Calculated properties

At the r²SCAN+rVV10 level, LiSbSe2 (No. 58) shows a magnetic moment per atom of 0.00 μB/atom.
According to HSE06, Sr2Zn3As2O2 (I4/mmm) has a theoretical Eg (direct) of 1.56 eV.
According to r²SCAN, Rh5B2 (No. 12) has a mean atomic volume of 11.7 A^3/atom.
At the r²SCAN level, UGeSe (No. 139) shows a theoretical VBM–CBM gap of 0.00 eV.
At the r²SCAN+rVV10 level, Li2PtSe2 (No. 12) shows a magnetic moment per atom of 0.00 μB/atom.
At the HSEsol level, Tl2ZnSiSe4 (No. 121) shows a magnetic moment per atom of 0.00 μB/atom.
According to r²SCAN+rVV10, InGa3BiSb3 (No. 160) has a mean atomic volume of 30.7 A^3/atom.
At the HSE06 level, KFe3O5 (R32) shows a HSE06 band gap of 3.36 eV.